Computed values

Zr2LaRbO6 [#38], +2.4% biaxial strain in the (001) plane
functional: PET-MAD-S 1.6 (machine-learned potential)
strain-induced change in total energy: 15.31 meV/atom
mean in-plane stress (negative in compression): 6.877 GPa

thortveitite-type manganese(II) pyrophosphate, at 3 GPa
functional: DFT (r2SCAN)
remark: doubtful
average electron effective mass: 2.35 m_e